DFT results

* SrWN3 [P1]: r2SCAN Raman shift Δν̃ of the most intense peak 90 1/cm, strongest Raman peak area as % of total spectral area 17, scattering efficiency of the strongest Raman line 5300 ×10⁻⁹ per cm per sr, Raman scattering efficiency dS/dΩ summed over all modes 32000 ×10⁻⁹ per cm per sr, isotropic average of the electronic dielectric tensor 7.23
* BiMgO3 [Pnma], holes: r2SCAN + spin-orbit coupling (remark: The undoped crystal's own electrons and holes change the coefficient by 10 μV/K or more up to 10²¹ per cm³ at 300 K, up to 10²¹ at 600 K and up to 10²¹ at 900 K, and the second set's often at heavier doping and lower temperature too. Those values hang on the overlap, and on giving electrons and holes the same relaxation time. r2SCAN can close a real gap. HSE06 gives these bands no gap) Seebeck coefficient S at T = 900 K and doping concentration 1e+18 cm⁻³ 1 μV/K, Seebeck coefficient S at T = 900 K and doping concentration 1e+19 cm⁻³ 1 μV/K, Seebeck coefficient S at T = 900 K and doping concentration 1e+20 cm⁻³ 2 μV/K, Seebeck coefficient S at T = 900 K and doping concentration 1e+21 cm⁻³ 9 μV/K
* BaZn(SeO4)2 [R-3], holes: HSE06 + spin-orbit coupling Seebeck coefficient S at T = 900 K and doping concentration 1e+18 cm⁻³ 883 μV/K, Seebeck coefficient S at T = 900 K and doping concentration 1e+19 cm⁻³ 685 μV/K, Seebeck coefficient S at T = 900 K and doping concentration 1e+20 cm⁻³ 486 μV/K, Seebeck coefficient S at T = 900 K and doping concentration 1e+21 cm⁻³ 288 μV/K
* NiSO4 [Cmcm]: r2SCAN+U vibrational free energy at 50 K 95 meV/atom, vibrational free energy at 100 K 94 meV/atom, vibrational free energy at 200 K 87 meV/atom, vibrational free energy at 298 K 74 meV/atom, vibrational free energy at 600 K 5 meV/atom, vibrational free energy at 1000 K -139 meV/atom
* β-NaGaO2, negative charge carriers (e⁻): HSE06 + spin-orbit coupling Seebeck coefficient S at T = 600 K and doping concentration 1e+18 cm⁻³ -458 μV/K, Seebeck coefficient S at T = 600 K and doping concentration 1e+19 cm⁻³ -264 μV/K, Seebeck coefficient S at T = 600 K and doping concentration 1e+20 cm⁻³ -100 μV/K
* CdGeAsP [Cc]: r2SCAN (remark: signs depend on the cell's orientation) e31 0.14 C/m2, e32 -0.13 C/m2, e33 0.00 C/m2, e35 0.00 C/m2
* YCr(BO3)2 [R-3]: r2SCAN+U Y root mean square displacement (1D RMSD) at 298 K 0.071 Å, Cr root mean square displacement (1D RMSD) at 298 K 0.057 Å, B root mean square displacement (1D RMSD) at 298 K 0.068 Å, O root mean square displacement (1D RMSD) at 298 K 0.078 Å
* Hf2ZrNi4Bi4 [I-42m], negative charge carriers (e⁻): r2SCAN + spin-orbit coupling (remark: The undoped crystal's own electrons and holes change the coefficient by 10 μV/K or more up to 10¹⁸ per cm³ at 600 K and up to 10¹⁹ at 900 K, and the second set's often at heavier doping and lower temperature too. Those values hang on the gap, and on giving electrons and holes the same relaxation time. HSE06 gives these bands a gap of 0.63 eV) Seebeck coefficient S at T = 300 K and doping concentration 1e+18 cm⁻³ -536 μV/K, Seebeck coefficient S at T = 300 K and doping concentration 1e+19 cm⁻³ -342 μV/K, Seebeck coefficient S at T = 300 K and doping concentration 1e+20 cm⁻³ -173 μV/K, Seebeck coefficient S at T = 300 K and doping concentration 1e+21 cm⁻³ -59 μV/K